DFT results

Q: What does HSE06+D3(BJ) give for ZrW₂MoSe₇S (Pm) (remark: doubtful: it includes the strain energy of another functional's geometry)?
A: The energy relative to the composition-weighted average of ZrW₂MoS₈ and ZrW₂MoSe₈ in their Pmm2 forms is 8.413 meV atom⁻¹.